DFT results

the gas-phase ion-pair formation e⁻ + MeOH → CH3⁺ + OH⁻ + e⁻, parent molecule: methanol by r2SCAN-D4//ωB97X-D3(BJ) (remark: not checked against measurements) → thermochemical onset at 0 K 12.15 eV
surface reaction COH_ads → CO_ads + H_ads on single-crystal Mo(110) by r2SCAN+rVV10//rev-vdW-DF2 (remark: the same calculation in rev-vdW-DF2 missed its lab check) → activation barrier relative to the adsorbed reactant 0.94 eV
gas-phase dissociation HfCl3(Me-amd)⁺ → HfCl2(Me-amd)⁺ + Cl, Me-amd: N,N'-dimethylacetamidinato by ωB97M-V//ωB97X-D3(BJ) (remark: not checked against measurements) → dissociation energy at 0 K 2.36 eV
WC-type TaN, carbon-on-nitrogen substitution (C$_{N}$) by r2SCAN meta-GGA (remark: a doubtful electronic state; not checked against measurements) → trace of the relaxation volume tensor 1.6 Å³, slope of the defect formation energy versus biaxial strain in the (001) plane (tensile positive) -80 meV/%, strain derivative of the defect formation energy under uniaxial tension along [100] -28 meV/%
free-standing wz-ZnO(10-10) (bulk space group P6_3mc, thickness of 6 cation layers), bare slab subjected to a biaxial strain of -2% by r2SCAN+rVV10 (remark: not checked against measurements) → layer-averaged cation Bader charge (cation layer 1 from the surface, mean of top and bottom) 1.24 e, layer-averaged cation Bader charge (cation layer 2 from the surface, mean of top and bottom) 1.26 e, layer-averaged cation Bader charge (cation layer 3 from the surface, mean of top and bottom) 1.27 e
gaseous ZrCp(NH2)3⁻, doublet, anion of: triamido(cyclopentadienyl)zirconium by ωB97X-D3(BJ) (remark: more diffuse functions might bind the anion more; the ion is at best metastable) → min. Hirshfeld spin pop., single NH2 ligand 0.01, maximum Hirshfeld spin population on a single amido ligand 0.06
gas-phase electron-impact dissociative ionization Rh(NH$_3$) + e⁻ → Rh⁺ + NH$_3$ + 2e⁻ by r2SCAN-D4//ωB97X-D3(BJ) (remark: not checked against measurements; an atom's spin-orbit lowering may be too small) → thermochemical onset at 0 K 8.49 eV
freestanding (110)-oriented monoclinic HfO$_2$ (P21/c) thin film with a thickness of 8 cation layers, each face with 3 O exchanged for NH per 38 Å² by r2SCAN+rVV10 (remark: not checked against measurements) → avg. M–NH bond length (surface NH, bound to 3 cations) 2.21 angstrom, average Bader charge of surface NH bonded to 3 cations -1.21 e, avg. M–NH$_2$ bond length (surface NH$_2$, bound to 2 cations) 2.28 angstrom, average Bader charge of surface NH$_2$ bonded to 2 cations -0.65 e, avg. bond length of surface O (CN = 3) 2.13 angstrom, average net atomic charge (Bader) of surface oxygen with 3 cation neighbors -1.32 e
α-cristobalite SiO2(101) with 4.9 single silanols per nm², Mo atom (in Cl2H2MoO2; bonded to 2 O and 2 Cl, and to O of the surface) of the adsorbed product of the step O-MoCl3(OH)* + H2O → O-MoCl2(OH)2* + HCl (earlier: MoCl5 binds at O-H and loses Cl as HCl, then H2O replaces the grafted group's Cl with OH, releasing HCl), coverage 0.61 per nm² by PBEsol ΔSCF on r2SCAN+rVV10 geometries (remark: not checked against measurements; the product may have lower forms; about the mean of a spin-split line; functionals disagree widely; less sure for a transition metal in a compound) → core-level Mo 3d5/2 binding-energy shift (relative to Mo bonded to 6 C in gaseous hexacarbonylmolybdenum) 3.13 eV
the aqueous cleavage of the Si-O bond of SiF3-OSiH3 (a cluster model of SiO2) by HF2⁻ with NH4⁺, 3 further explicit waters, etchant at 1 mol/L, its parts already together, associative path by ωB97M-V/SMD//B3LYP-D4 (remark: this method missed its lab check) → Gibbs free energy barrier at 25 °C (largest rise from the reactants or any preceding minimum) 21.1 kJ/mol, log10 of the per-bond transition state theory rate in s⁻¹ at 25 °C with 1 M preformed etchant complex 9.1
ZrCl4 adsorbed on Si0.5Ge0.5(100)-(2×1), with one H on each dimer atom, coverage 0.82 per nm², intact by RPBE-D3//r2SCAN+rVV10 (remark: not checked against measurements; one random arrangement of the alloy) → E$_{slab}$+ads − E$_{slab}$ − E$_{ads}$,free -0.50 eV
clean β-Si$_3$N$_4$(0001) slab, C atom (in C2H5O; bonded to 3 H and C) of reacted EtOH (split into C2H5O (on Si) and H (on N)), surface concentration Γ = 0.67 nm⁻² by HSE06 ΔSCF on r2SCAN+rVV10 geometries (remark: not checked against measurements; the surface is metastable, as it has a lower form; other products may be lower) → core-level C 1s binding-energy shift (relative to C bonded to 3 H and C in gaseous EtOH) -0.80 eV
SiF$_2$N(CH$_3$)$_2$* -> SiFN(CH$_3$)$_2$* + F* on PtSi(011) with Si termination, in the b < a < c setting by optB88-vdW//rev-vdW-DF2 (remark: not checked against measurements) → energy change of the surface reaction, each species adsorbed on its own -0.05 eV
SiCl adlayer on Si-terminated TiSi$_2$ (C54) (111), A = 1.36 nm² by r2SCAN+rVV10//rev-vdW-DF2 (remark: not checked against measurements) → mean formation energy per adsorbate at 0.7 per nm², referenced to SiH$_4$(g), HCl(g) and H$_2$(g) -0.91 eV, mean formation energy per adsorbate at 7.3 per nm², referenced to SiH$_4$(g), HCl(g) and H$_2$(g) -1.19 eV
amorphous Al$_2$O$_3$ surface bearing 7.2 OH groups per nm², reaction O-H* + SiCl4 → O-SiCl3* + HCl, 1.11 nm² supercell, gas pressure 10 Pa by transition-state theory on optB88-vdW//r2SCAN+rVV10 (remark: r2SCAN+rVV10 missed its lab check on sticking probabilities; a higher saddle may lie on the way; includes a surface proton's move; one patch of a glass that a learned potential made; other bonds change too; the slab has a lower form) → log₁₀ of the net reaction rate per surface site (s⁻¹) at 150 °C, side reactions ignored 4.3, log₁₀ of the net reaction rate per surface site (s⁻¹) at 250 °C, side reactions ignored 4.2, log₁₀ of the net reaction rate per surface site (s⁻¹) at 350 °C, side reactions ignored 4.0, log₁₀ of the net reaction rate per surface site (s⁻¹) at 450 °C, side reactions ignored 3.7
indium gallium zinc oxide InGaZnO$_4$ in P2/m, monoclinic, oxygen self-interstitial (O$_{i}$), cation-ordered structure, lowest-energy configuration for each charge state by HSE06 hybrid DFT (remark: not checked against measurements) → (0/-2) charge transition level above the VBM at -1.5% hydrostatic volume change 2.778 eV, (0/-2) charge transition level above the VBM at +1.5% hydrostatic volume change 2.851 eV, ε(0/-2) − E$_{VBM}$ at -2% biaxial (001) strain 3.036 eV, ε(0/-2) − E$_{VBM}$ at +2% biaxial (001) strain 2.544 eV, defect level E(0/-2) − E$_v$, uniaxially stressed along [100] to -1% strain 2.830 eV, defect level E(0/-2) − E$_v$, uniaxially stressed along [100] to +1% strain 2.805 eV
the product complex of the gas-phase ligand exchange Zn(CH3)2 + BH3 → ZnH(CH3) + BH2CH3, singlet by ωB97M-V//ωB97X-D3(BJ) (remark: not checked against measurements) → H − H(separated reactants) at 298 K -127.6 kJ/mol
aqueous equilibrium [Bi(C3H4N2)(H2O)7]³⁺ ⇌ [Bi(C3H4N2)(OH)(H2O)5]²⁺ + H2O + H⁺, ligand, in any protonation state: imidazole by ωB97M-V/C-PCM//B3LYP-D4 with no outer waters and a literature proton hydration energy (remark: the same calculation in ωB97M-V/SMD missed its lab check) → pK_a at 25 °C -5.3
indium aluminum nitride InAl$_7$N$_8$ in Cm, monoclinic, silver interstitial (Ag$_{i}$), alloy with an ordered atomic arrangement by r2SCAN meta-GGA (remark: the spin is unsure; a lower state may be missing) → number of singly occupied orbitals in the +1 charge state 0.0, number of singly occupied orbitals in the 0 charge state 1
O$_2$ molecule at an interstitial site in amorphous InGaZnO with an In:Ga:Zn ratio of 5:1:3, averaged over void-adjacent sites by HSE06 hybrid DFT (remark: a learned potential made the glass; not checked against measurements, and a related check on crystals missed; the sites that gave a value needn't be typical) → trap depth E$_c$ − E$_t$ (0/2−) 0.30 eV
gaseous VOCl2, name: dichlorooxovanadium by ωB97X-D3(BJ) → vibrational wavenumber in the harmonic approximation (mode 1 out of 6, lowest first) 64 cm^-1, vibrational wavenumber in the harmonic approximation (mode 2 out of 6, lowest first) 117 cm^-1, vibrational wavenumber in the harmonic approximation (mode 3 out of 6, lowest first) 229 cm^-1, vibrational wavenumber in the harmonic approximation (mode 4 out of 6, lowest first) 407 cm^-1, vibrational wavenumber in the harmonic approximation (mode 5 out of 6, lowest first) 534 cm^-1, vibrational wavenumber in the harmonic approximation (mode 6 out of 6, lowest first) 1167 cm^-1
gas-phase reaction Cu(P(CH3)3)(acac) → Cu(acac) + P(CH3)3, acac: acetylacetonate by r2SCAN+rVV10//PBE0-D3(BJ) (remark: not checked against measurements) → Δ$_r$H(298 K) 201.5 kJ/mol
five-coordinate site of GaF$_3$(01-12), ligand transfer F* + SiCl2(CH3)2 → Cl* + SiFCl(CH3)2, which hands Cl to a top Ga atom (originally bonded to 5 F), cell area 2.01 nm² by rev-vdW-DF2//r2SCAN+rVV10 (remark: not checked against measurements) → adsorption energy E$_{ads}$ prior to reaction, with negative values for exothermic adsorption -0.90 eV, reaction energy before product desorption, relative to the separated reactants -1.30 eV
H$_2$ on the TiN(111) surface with a full monolayer of O substituting for the next N layer, intact molecule, surface coverage 1.08 nm^-2 by r2SCAN+rVV10 (remark: an idealized termination) → smallest interatomic distance between non-bonded adsorbate H and surface Ti atoms 3.60 angstrom, largest adsorption-induced change in H-H bond length 0.002 angstrom